Computed values

| formula | symmetry | functional | result |
|---|---|---|---|
| rubidium cadmium chromium chloride Rb3Cd2CrCl9 | C2/m | r2SCAN+U+rVV10 | minimum Cr–Cl interatomic distance 2.41 Å; minimum Cd–Cl interatomic distance 2.52 Å; minimum Rb–Cl interatomic distance 3.33 Å |
| RhRuTaO6 | P42nm | r²SCAN | minimum Ru–O interatomic distance 1.96 Å; minimum Ta–O interatomic distance 1.96 Å; minimum Rh–O interatomic distance 1.99 Å |
| Ca2Rh3CuGe4 | P-4m2 | r²SCAN | minimum Rh–Ge interatomic distance 2.45 Å; minimum Cu–Ge interatomic distance 2.46 Å; minimum Ca–Rh interatomic distance 3.22 Å |
| N1 Ni1 Si1 Sr1 | P4/nmm | r²SCAN | minimum Si–N interatomic distance 1.69 Å; minimum Ni–Si interatomic distance 2.31 Å; minimum Sr–N interatomic distance 2.62 Å |
| intermetallic V3Cr2 | I4/mmm | r²SCAN | minimum V–Cr interatomic distance 2.52 Å |
| C12H18ClIrO | P-1 | r2SCAN+rVV10 | minimum H–C interatomic distance 1.09 Å; minimum C–O interatomic distance 1.16 Å; C–C nearest-neighbor distance 1.42 Å; minimum Ir–C interatomic distance 1.83 Å; minimum Ir–Cl interatomic distance 2.39 Å |
| Na3 O1 S3 V1 | Pnma | r²SCAN | minimum V–O interatomic distance 1.66 Å; minimum V–S interatomic distance 2.17 Å; minimum Na–O interatomic distance 2.30 Å |
| rubidium sodium neptunium sulfide Rb4NaNp3S8 | R-3m | r2SCAN+rVV10 | minimum Np–S interatomic distance 2.74 Å; minimum Na–S interatomic distance 2.90 Å; minimum Rb–S interatomic distance 3.24 Å |
| cesium rubidium protactinium sulfide Cs2RbPaS4 | P2/m | r2SCAN+rVV10 | minimum Pa–S interatomic distance 2.54 Å; minimum Rb–S interatomic distance 3.21 Å; minimum Cs–S interatomic distance 3.35 Å |
| Pd2VTe3 | P21/m | r2SCAN+rVV10 | minimum Pd–Te interatomic distance 2.61 Å; minimum V–Te interatomic distance 2.66 Å |
| lanthanum palladium aluminum silicide La2Pd3AlSi4 | P-4m2 | r²SCAN | minimum Pd–Si interatomic distance 2.44 Å; minimum Al–Si interatomic distance 2.57 Å; minimum La–Si interatomic distance 3.22 Å |
| CsNaLiSb | P21/m | r2SCAN+rVV10 | minimum Li–Sb interatomic distance 2.80 Å; minimum Na–Li interatomic distance 3.09 Å; minimum Cs–Li interatomic distance 3.58 Å |
| Mg7In2Ga2 | C2/m | r²SCAN | minimum Mg–Ga interatomic distance 2.73 Å; minimum Mg–In interatomic distance 3.00 Å |
| intermetallic V4Fe5Ga | P4/mmm | r²SCAN | minimum V–Fe interatomic distance 2.46 Å; minimum Fe–Ga interatomic distance 2.55 Å |
| intermetallic Sc5Al3 | C2/m | r²SCAN | Al–Al nearest-neighbor distance 2.74 Å; minimum Sc–Al interatomic distance 2.86 Å |
| Br2 Cl4 Rb2 Zr1 | I4/mmm | r2SCAN+rVV10 | minimum Zr–Cl interatomic distance 2.46 Å; minimum Zr–Br interatomic distance 2.63 Å; minimum Rb–Br interatomic distance 3.61 Å |
| AgAlGeO4 | I-4 | r²SCAN | minimum Ge–O interatomic distance 1.75 Å; minimum Al–O interatomic distance 1.76 Å; minimum Ag–O interatomic distance 2.40 Å |
| intermetallic Mn3Fe5 | Pmm2 | r²SCAN | Fe–Fe nearest-neighbor distance 2.44 Å; Mn–Mn nearest-neighbor distance 2.53 Å |
| Ge1 S3 Ta1 | Pnma | r2SCAN+rVV10 | minimum Ge–S interatomic distance 2.37 Å; minimum Ta–S interatomic distance 2.45 Å |
| Ag2MnV2Te6 | C2/m | r2SCAN+rVV10 | minimum V–Te interatomic distance 2.69 Å; minimum Mn–Te interatomic distance 2.74 Å; minimum Ag–Te interatomic distance 2.90 Å |
| cesium aluminum oxide Cs10AlO5 | Pnnm | r2SCAN+rVV10 | minimum Al–O interatomic distance 1.79 Å; minimum Cs–O interatomic distance 2.65 Å |
| GeS (germanium monosulfide) | P2_12_12_1 | r²SCAN | minimum Ge–S interatomic distance 2.39 Å |
| cesium gadolinium copper sulfide CsGdCuS3 | Cmcm | r2SCAN+rVV10 | minimum Cu–S interatomic distance 2.28 Å; minimum Gd–S interatomic distance 2.72 Å; minimum Cs–S interatomic distance 3.54 Å |
| intermetallic Co2Ni9Ir | P4/mmm | r²SCAN | minimum Co–Ni interatomic distance 2.45 Å; Ni–Ni nearest-neighbor distance 2.45 Å; minimum Ni–Ir interatomic distance 2.52 Å |